First-principles data

NdNiSn (No. 62) by DFT (r2SCAN) -> ρ_calc 8.21 g/cc, energy relative to competing phases -11 meV atom⁻¹, D(EF) 0.78 per eV per atom
Y2CdSe4 (No. 13) by r²SCAN+rVV10 -> ρ_calc 5.14 g/cc, energy relative to competing phases 37 meV atom⁻¹, E_coh 4.71 eV per atom
Rb2Cd2O3 (No. 14) by r²SCAN+rVV10 -> ρ_calc 5.52 g/cc, energy relative to competing phases 2 meV atom⁻¹, E_coh 3.14 eV per atom
2H-WS2 (P63/mmc) by r²SCAN+rVV10 -> ρ_calc 6.96 g/cc, energy relative to competing phases 24 meV atom⁻¹, E_coh 5.74 eV per atom [experimental value: density = 7.5 g/cm³ (tungstenite, hexagonal, 283 K), cohesive energy = 5.78 eV per atom]